hexagonal Pb₆SiO₈ [P6₃mc] | PBEsol (remark: doubtful) | hole conductivity effective mass (directional harmonic mean): 2.559 m_0
hexagonal SnSiO₄ [P6₃mc] | MS2 (remark: doubtful) | hole conductivity effective mass (directional harmonic mean): 2.788 m_0
tetragonal HfGeSi₄N₈ [I4̄], uniaxial [001] strain of +1.5%, laterally clamped | GFN1-xTB (tight binding) (remark: doubtful) | hole conductivity effective mass (directional harmonic mean): 6.537 m_0
SnZnO2 [P4mm] | PBE+D3 (remark: doubtful) | hole conductivity effective mass (directional harmonic mean): 1.142 m_0
tetragonal SrSnO3 [I4/mcm] | r2SCAN (remark: doubtful) | hole conductivity effective mass (directional harmonic mean): 1.931 m_0
rhombohedral Bi₃SbS₃Te₃ [R3m], ε_[11̄00] = +1%, uniaxial | LDA (remark: doubtful) | hole conductivity effective mass (directional harmonic mean): 0.197 m_0
HfTiO4 [Pmmm], +0.75% uniaxial strain along [010] | rSCAN | hole conductivity effective mass (directional harmonic mean): 2.217 m_0 | strain energy per atom: 0.756 meV atom⁻¹ | σ_uniaxial (tensile > 0): 3.156 GPa
Zn3InAlO6 [R3m] | r2SCAN+D3(BJ) | hole conductivity effective mass (directional harmonic mean): 1.178 m_0
cubic Cs₃Sb [Fm3̄m], ε_[110] = -1.2%, uniaxial | RPBE (remark: doubtful) | hole conductivity effective mass (directional harmonic mean): 0.743 m_0
trigonal PbCdTe₂ [P3m1] | PBE (remark: doubtful) | hole conductivity effective mass (directional harmonic mean): 0.432 m_0
SnC [P63mc] | PBEsol | hole conductivity effective mass (directional harmonic mean): 0.204 m_0
CsAgO [I4/mmm] | PBEsol | hole conductivity effective mass (directional harmonic mean): 2.261 m_0